DFT results

Task: estimate the r2SCAN+rVV10 result for tetragonal (P42/nmc) Hf0.5Zr0.5O2 with La on 12.5% of the cation sites and compensating vacancies on 3.12% of the O sites (clamped to the polar phase's (001) plane at -2% biaxial strain, in its own lowest orientation, one quasi-random Hf14Zr14La4O62 cell) (remark: this method missed its lab check; the tetragonal cell is distorted, and is tetragonal only on average).
Answer: mean static relative permittivity at constant strain 30.7, static εzz at fixed strain (z along both the film normal and the fourfold axis) 29.0, smallest principal value of εr^S (static) 27.5, intermediate principal clamped static permittivity ε^S 31.1 and largest principal static dielectric constant at fixed strain 33.5

Task: estimate the PBEsol result for SrTiO₃ (perovskite, 8 f.u.) with Ga-for-Ti substitution (×1) and interstitial H (×1) (lowest arrangement found, stress-free, space group P1, pseudocubic axes a ≤ b ≤ c, single domain at 0 K and fixed strain) (remark: the same calculation in r2SCAN+rVV10 missed its lab check; a very soft mode makes the permittivity uncertain along one axis; functionals disagree over twofold along one direction; functionals disagree on whether it's polar; the cell is polar, so this may be a frozen ferroelectric's response; omits the quantum motion that keeps real SrTiO3 non-polar).
Answer: average static dielectric constant 187, εa(0) 125, εb(0) 96.2 and zero-frequency relative permittivity for E ∥ c 339

Q: What does PBEsol give for polar Pca2₁ Hf₀.₅Zr₀.₅O₂ containing Yb on 18.8% of cation sites together with compensating O-site vacancies on 4.69% of O sites (stress-free, one quasi-random Hf13Zr13Yb6O61 cell) (remark: the polar phase is strongly distorted)?
A: The mean static relative permittivity at constant strain is 25.7, the low-frequency dielectric constant along [100], the long axis, at constant strain is 22.2, the static relative permittivity εr along the b axis at constant strain is 25.8 and the static dielectric constant parallel to the polarization axis c at constant strain is 29.0.

Q: What does r2SCAN+rVV10 give for monoclinic P21/c HfO₂ doped with 12.5% Ti on the cation sites (clamped to the polar phase's (111) plane at 0% biaxial strain, in its own lowest orientation, one quasi-random Hf28Ti4O64 cell) (remark: not checked against measurements; the monoclinic phase is strongly distorted)?
A: The mean static relative permittivity at constant strain is 28.4, the static relative permittivity perpendicular to the film, strain fixed, long axis ~55° and twofold axis ~55° from the normal, normal in its acute angle is 24.7, the average high-frequency dielectric constant ε∞ is 4.78, the smallest principal value of εr^S (static) is 16.8, the intermediate principal clamped static permittivity ε^S is 27.7 and the largest principal static dielectric constant at fixed strain is 40.7.

Q: What does PBEsol give for P21/c Hf₀.₅Zr₀.₅O₂ with 6.25% of the cations replaced by La, charge-balanced by O vacancies at 1.56% site concentration (clamped to the polar phase's (111) plane at -3% biaxial strain, in its own lowest orientation, one quasi-random Hf15Zr15La2O63 cell) (remark: not checked against measurements)?
A: The mean static relative permittivity at constant strain is 21.0, the static relative permittivity perpendicular to the film, strain fixed, long axis ~55° and twofold axis ~55° from the normal, normal in its acute angle is 22.2, the average high-frequency dielectric constant ε∞ is 5.18, the smallest principal value of εr^S (static) is 16.3, the intermediate principal clamped static permittivity ε^S is 21.3 and the largest principal static dielectric constant at fixed strain is 25.4.

Q: What does PBEsol give for tetragonal (P42/nmc) ZrO2 with Y on 3.12% of the cation sites and Ta on 3.12% of the cation sites (stress-free, one quasi-random Zr30YTaO64 cell) (remark: the same calculation in r2SCAN+rVV10 missed its lab check; functionals disagree widely)?
A: The mean static relative permittivity at constant strain is 58.8, the smallest principal value of εr^S (static) is 20.5, the intermediate principal clamped static permittivity ε^S is 74.7 and the largest principal static dielectric constant at fixed strain is 81.1.

Q: What does r2SCAN give for polar orthorhombic (Pca21) Hf0.5Zr0.5O2 ((111) film at +1% biaxial strain, one quasi-random Hf16Zr16O64 cell) (remark: not checked against measurements)?
A: The mean static relative permittivity at constant strain is 24.8, the κ along the surface normal of the film (static, fixed strain) is 24.0, the average high-frequency dielectric constant ε∞ is 4.87, the low-frequency dielectric constant along [100], the long axis, at constant strain is 21.1, the static relative permittivity εr along the b axis at constant strain is 27.2 and the static dielectric constant parallel to the polarization axis c at constant strain is 26.0.

Task: estimate the r2SCAN result for polar orthorhombic (Pca21) ZrO2 with Gd on 6.25% of the cation sites and F on 3.12% of the anion sites (stress-free, one quasi-random Zr30Gd2O62F2 cell).
Answer: mean static relative permittivity at constant strain 25.5, low-frequency dielectric constant along [100], the long axis, at constant strain 21.3, static relative permittivity εr along the b axis at constant strain 27.4 and static dielectric constant parallel to the polarization axis c at constant strain 27.9

Task: estimate the LDA result for Hf-doped rutile TiO₂ (1 Hf replacing Ti in 8 formula units) ((101) film clamped to the lattice of MoO2, space group P1, the ideal rutile cell's axes, single domain at 0 K and fixed strain) (remark: the same calculation in r2SCAN+rVV10 missed its lab check; for one orientation of the dopants; the cell is polar, so this may be a frozen ferroelectric's response; undoped rutile TiO2 comes out much too soft).
Answer: average static dielectric constant 161, out-of-plane static dielectric constant 152, εa(0) 126, εb(0) 177 and zero-frequency relative permittivity for E ∥ c 180

Task: estimate the LDA result for monoclinic (P21/c) HfO2 with Al on 12.5% of the cation sites and compensating vacancies on 3.12% of the O sites (clamped to the polar phase's (001) plane at 0% biaxial strain, in its own lowest orientation, one quasi-random Hf28Al4O62 cell) (remark: not checked against measurements).
Answer: mean static relative permittivity at constant strain 17.3, static relative permittivity perpendicular to the film plane, strain held fixed, long axis along the normal and twofold axis lying in the plane 14.4, average high-frequency dielectric constant ε∞ 4.83, smallest principal value of εr^S (static) 14.3, intermediate principal clamped static permittivity ε^S 18.1 and largest principal static dielectric constant at fixed strain 19.5

Q: What does HSE06 give for polar Pca2₁ Hf₀.₇₅Zr₀.₂₅O₂ containing La on 6.25% of cation sites together with compensating O-site vacancies on 1.56% of O sites (stress-free, one quasi-random Hf23Zr7La2O63 cell)?
A: The mean static relative permittivity at constant strain is 22.7, the low-frequency dielectric constant along [100], the long axis, at constant strain is 20.2, the static relative permittivity εr along the b axis at constant strain is 23.8 and the static dielectric constant parallel to the polarization axis c at constant strain is 24.2.

Task: estimate the HSE06 result for tetragonal (P42/nmc) ZrO2 with Al on 3.12% of the cation sites and Ta on 3.12% of the cation sites (stress-free, one quasi-random Zr30AlTaO64 cell) (remark: the same calculation in r2SCAN+rVV10 missed its lab check).
Answer: mean static relative permittivity at constant strain 56.3, smallest principal value of εr^S (static) 18.3, intermediate principal clamped static permittivity ε^S 59.3 and largest principal static dielectric constant at fixed strain 91.3

Q: What does LDA give for the 8-formula-unit anatase TiO₂ supercell with 1 Zr substituted for Ti ((001) film at +2% biaxial strain, space group P2, the ideal anatase cell's axes a ≤ b, single domain at 0 K and fixed strain) (remark: the same calculation in r2SCAN+rVV10 missed its lab check; the cell is polar, so this may be a frozen ferroelectric's response)?
A: The average static dielectric constant is 68.2, the out-of-plane static dielectric constant is 29.9, the εa(0) is 87.3, the εb(0) is 87.3 and the zero-frequency relative permittivity for E ∥ c is 30.0.

Task: estimate the LDA result for P21/c HfO₂ with 12.5% of the cations replaced by Gd and 12.5% by Ta (stress-free, one quasi-random Hf24Gd4Ta4O64 cell).
Answer: mean static relative permittivity at constant strain 18.7, smallest principal value of εr^S (static) 15.0, intermediate principal clamped static permittivity ε^S 19.5 and largest principal static dielectric constant at fixed strain 21.6

Task: estimate the LDA result for monoclinic HfO₂, space group P21/c (clamped to the polar phase's (001) plane at -1% biaxial strain, in its own lowest orientation) (remark: not checked against measurements).
Answer: mean static relative permittivity at constant strain 17.0, static relative permittivity perpendicular to the film plane, strain held fixed, long axis along the normal and twofold axis lying in the plane 14.3, average high-frequency dielectric constant ε∞ 5.01, smallest principal value of εr^S (static) 14.0, intermediate principal clamped static permittivity ε^S 17.9 and largest principal static dielectric constant at fixed strain 19.1

Task: estimate the HSE06 result for tetragonal ZrO₂ in P42/nmc with Ge at 3.12% of the cation sites and uncompensated O vacancies at 1.56% of the O sites (stress-free, one quasi-random Zr31GeO63 cell) (remark: the same calculation in r2SCAN+rVV10 missed its lab check).
Answer: mean static relative permittivity at constant strain 48.1, smallest principal value of εr^S (static) 19.9, intermediate principal clamped static permittivity ε^S 60.4 and largest principal static dielectric constant at fixed strain 64.0

Task: estimate the PBEsol result for monoclinic (P21/c) HfO2 with Ca on 6.25% of the cation sites and compensating vacancies on 3.12% of the O sites (clamped to the polar phase's (001) plane at +2% biaxial strain, in its own lowest orientation, one quasi-random Hf30Ca2O62 cell) (remark: not checked against measurements).
Answer: mean static relative permittivity at constant strain 17.8, static permittivity normal to the film at fixed strain, with its long axis in the film's plane and its twofold axis in the film's plane 19.9, average high-frequency dielectric constant ε∞ 4.80, smallest principal value of εr^S (static) 15.4, intermediate principal clamped static permittivity ε^S 18.1 and largest principal static dielectric constant at fixed strain 19.9

Task: estimate the r2SCAN+rVV10 result for tetragonal (P42/nmc) ZrO2 (clamped to the polar phase's (111) plane at -1% biaxial strain, in its own lowest orientation) (remark: this method missed its lab check).
Answer: mean static relative permittivity at constant strain 49.6, static εzz at fixed strain, z along the film normal and the fourfold axis at about 55° to z 63.1, smallest principal value of εr^S (static) 18.2, intermediate principal clamped static permittivity ε^S 47.3 and largest principal static dielectric constant at fixed strain 83.4

Task: estimate the PBEsol result for Pca2₁ ZrO₂ with 6.25% Ti on the cation sites ((001) film at +3% biaxial strain, one quasi-random Zr30Ti2O64 cell) (remark: not checked against measurements).
Answer: mean static relative permittivity at constant strain 33.9, κ along the surface normal of the film (static, fixed strain) 36.0, average high-frequency dielectric constant ε∞ 5.58, low-frequency dielectric constant along [100], the long axis, at constant strain 23.9, static relative permittivity εr along the b axis at constant strain 41.8 and static dielectric constant parallel to the polarization axis c at constant strain 36.0

Q: What does r2SCAN+rVV10 give for polar Pca2₁ HfO₂ containing Sr on 3.12% of cation sites together with compensating O-site vacancies on 1.56% of O sites ((001) film at -1% biaxial strain, one quasi-random Hf31SrO63 cell) (remark: not checked against measurements)?
A: The mean static relative permittivity at constant strain is 20.2, the κ along the surface normal of the film (static, fixed strain) is 21.4, the average high-frequency dielectric constant ε∞ is 4.69, the low-frequency dielectric constant along [100], the long axis, at constant strain is 18.2, the static relative permittivity εr along the b axis at constant strain is 21.0 and the static dielectric constant parallel to the polarization axis c at constant strain is 21.4.

Q: What does r2SCAN+rVV10 with PBEsol's Born charges and ε∞ give for rutile TiO2 with 1 Pb for Ti and 2 interstitial H in 8 formula units (lowest arrangement found, stress-free, space group Cm, the ideal rutile cell's axes a ≤ b, single domain at 0 K and fixed strain) (remark: this method missed its lab check; undoped rutile TiO2 comes out much too soft)?
A: The average static dielectric constant is 39.2, the εa(0) is 37.0, the εb(0) is 42.1 and the zero-frequency relative permittivity for E ∥ c is 38.5.

Task: estimate the HSE06 result for tetragonal P42/nmc Hf₀.₅Zr₀.₅O₂ with Sn substituting 12.5% of the cations (stress-free, one quasi-random Hf14Zr14Sn4O64 cell) (remark: the same calculation in r2SCAN+rVV10 missed its lab check; the tetragonal cell is distorted, and is tetragonal only on average).
Answer: mean static relative permittivity at constant strain 40.8, smallest principal value of εr^S (static) 17.4, intermediate principal clamped static permittivity ε^S 51.9 and largest principal static dielectric constant at fixed strain 53.2

Task: estimate the PBEsol result for rutile TiO2 with 2 Al for Ti and 1 O vacancy in 8 formula units (lowest arrangement found, (001) film clamped to the lattice of RuO2, space group Cm, the ideal rutile cell's axes a ≤ b, single domain at 0 K and fixed strain) (remark: the same calculation in r2SCAN+rVV10 missed its lab check; undoped rutile TiO2 comes out much too soft).
Answer: average static dielectric constant 45.0, out-of-plane static dielectric constant 72.2, εa(0) 31.4, εb(0) 31.4 and zero-frequency relative permittivity for E ∥ c 72.3

Q: What does r2SCAN give for tetragonal (P42/nmc) HfO2 with Sr on 6.25% of the cation sites and compensating vacancies on 3.12% of the O sites (stress-free, one quasi-random Hf30Sr2O62 cell) (remark: the same calculation in r2SCAN+rVV10 missed its lab check; the tetragonal cell is distorted, and is tetragonal only on average; linear only in small fields)?
A: The mean static relative permittivity at constant strain is 29.9, the smallest principal value of εr^S (static) is 27.0, the intermediate principal clamped static permittivity ε^S is 30.1 and the largest principal static dielectric constant at fixed strain is 32.7.

Task: estimate the r2SCAN+rVV10 with PBEsol's Born charges and ε∞ result for SrTiO₃ with the perovskite structure ((110) film at -2% biaxial strain, space group Imm2, pseudocubic axes a ≤ b, single domain at 0 K and fixed strain) (remark: this method missed its lab check; a very soft mode makes the permittivity uncertain normal to the film; functionals disagree over twofold along one direction; functionals disagree on whether it's polar; the cell is polar, so this may be a frozen ferroelectric's response; omits the quantum motion that keeps real SrTiO3 non-polar).
Answer: average static dielectric constant 570, out-of-plane static dielectric constant 1150, εa(0) 800, εb(0) 800 and zero-frequency relative permittivity for E ∥ c 116

Task: estimate the LDA result for t-ZrO₂:Al (P42/nmc) with 6.25% Al on the cation sublattice and 1.56% charge-compensating V_O on the O sublattice (clamped to the polar phase's (111) plane at -2% biaxial strain, in its own lowest orientation, one quasi-random Zr30Al2O63 cell) (remark: the same calculation in r2SCAN+rVV10 missed its lab check).
Answer: mean static relative permittivity at constant strain 37.0, static εzz at fixed strain, z along the film normal and the fourfold axis at about 55° to z 44.3, smallest principal value of εr^S (static) 20.8, intermediate principal clamped static permittivity ε^S 36.3 and largest principal static dielectric constant at fixed strain 53.7

Task: estimate the LDA result for rutile-type TiO₂ ((101) film clamped to the lattice of SnO2, space group Pc, the ideal rutile cell's axes, single domain at 0 K and fixed strain) (remark: the same calculation in r2SCAN+rVV10 missed its lab check; the cell is polar, so this may be a frozen ferroelectric's response; undoped rutile TiO2 comes out much too soft).
Answer: average static dielectric constant 99.9, out-of-plane static dielectric constant 191, εa(0) 94.2, εb(0) 60.4 and zero-frequency relative permittivity for E ∥ c 145

Task: estimate the PBEsol result for m-phase (P21/c) ZrO₂ containing 6.25 at.% Y on a cation basis and compensating V_O on 1.56% of the O sites, with Y successively filling adjacent cation planes parallel to (001) of the polar phase (stress-free, Zr30Y2O63 cell).
Answer: mean static relative permittivity at constant strain 20.2, average high-frequency dielectric constant ε∞ 5.20, smallest principal value of εr^S (static) 17.0, intermediate principal clamped static permittivity ε^S 20.8 and largest principal static dielectric constant at fixed strain 22.7

Task: estimate the PBEsol result for monoclinic P21/c Hf₀.₅Zr₀.₅O₂ doped with 6.25% Ge on the cation sites (clamped to the polar phase's (111) plane at +3% biaxial strain, in its own lowest orientation, one quasi-random Hf15Zr15Ge2O64 cell) (remark: not checked against measurements).
Answer: mean static relative permittivity at constant strain 21.0, static permittivity normal to the film at fixed strain, with its long axis at about 55° to the film's normal, its twofold axis at about 55° to the film's normal and the normal within its obtuse angle 20.7, average high-frequency dielectric constant ε∞ 5.24, smallest principal value of εr^S (static) 17.0, intermediate principal clamped static permittivity ε^S 21.8 and largest principal static dielectric constant at fixed strain 24.2

Task: estimate the r2SCAN result for P21/c HfO₂ with 18.8% of the cations replaced by Al, charge-balanced by O vacancies at 4.69% site concentration (stress-free, one quasi-random Hf26Al6O61 cell).
Answer: mean static relative permittivity at constant strain 16.7, smallest principal value of εr^S (static) 14.8, intermediate principal clamped static permittivity ε^S 17.3 and largest principal static dielectric constant at fixed strain 18.0

Q: What does r2SCAN+rVV10 give for polar orthorhombic (Pca21) ZrO2 with Lu on 12.5% of the cation sites and compensating vacancies on 3.12% of the O sites (stress-free, one quasi-random Zr28Lu4O62 cell)?
A: The mean static relative permittivity at constant strain is 29.7, the low-frequency dielectric constant along [100], the long axis, at constant strain is 22.3, the static relative permittivity εr along the b axis at constant strain is 26.5 and the static dielectric constant parallel to the polarization axis c at constant strain is 40.3.

Task: estimate the r2SCAN+rVV10 with PBEsol's Born charges and ε∞ result for anatase TiO2 with 1 Lu for Ti and 1 F for O in 8 formula units (lowest arrangement found, stress-free, space group Cmm2, the ideal anatase cell's axes a ≤ b, single domain at 0 K and fixed strain) (remark: this method missed its lab check; the cell is polar, so this may be a frozen ferroelectric's response).
Answer: average static dielectric constant 60.6, εa(0) 43.3, εb(0) 116 and zero-frequency relative permittivity for E ∥ c 22.7